Within PET-OMat-S (machine-learned potential), Ti4GeCSn2 (space group No. 6) is found to have a lowest optical phonon frequency at Γ (imaginary shown as negative) of 26.14 cm^-1. Within DFT-LDA, WRuN (space group P4/nmm) (+2.4% uniaxial strain along [100], other dimensions held) is found to have a near-Fermi-level density of states (DOS, window half-width ≈ 0.2 eV) of 0.729 states/eV per atom. Within PBEsol0, cubic perovskite AlYO3 (space group No. 221) is found to have a computed band gap of 5.02 eV. Within DFT (PBE), Sr2CaO3 (space group P-3m1) (-2.4% biaxial strain in the (0001) plane) is found to have a V/N of 15.9 Å³/atom.